Calculated properties

r2SCAN+rVV10 run on Si(100)-(2×1) with every dimer capped by one NH2 and one H, the NH2 groups aligned on one side of the row, surface N atom (bonded to 2 H and Si, and to Ga of the adsorbate; donating an H bond to N; 0.1 Å below the adsorbate-free surface's top heavy atom) beside intact adsorbed GaEt3, coverage 0.85 per nm² finished: smallest bond length d(N–H) = 1.02 angstrom, d_max(N–H) = 1.03 angstrom, internuclear distance of the nitrogen-silicon bond = 1.80 angstrom, surface–adsorbate N–Ga bond length = 2.17 angstrom, H-to-acceptor separation in the H bond donated to nitrogen = 2.30 angstrom